Simulation summary

When MgSb2O6 [P42/mnm] (gap: HSE06, wavelength: 589, thickness: 500) is calculated with r2SCAN with independent particles and HSE06's gap, at long wavelengths, the long-wave refractive index by independent particles is 1.89 and the long-wave birefringence by independent particles is 0.081. In the lab, MgSb2O6 (P42/mnm) shows a refractive index of 1.885 (bystromite, at 589 nm).
We ran r2SCAN with the coupling to phonons on YSc4O (yttrium scandium oxide) [Cmcm, No. 63] and found that its Sommerfeld coefficient γ in r2SCAN, with any correction for spin-orbit coupling is 17.31 mJ/(mol K²).